Ra2ZnBi2 in No. 15 was studied in DFT-PBEsol, where its calculated widest band gap in the vicinity of the Fermi level equals 0.270 eV and its calculated HOMO-LUMO gap equals 0.270 eV.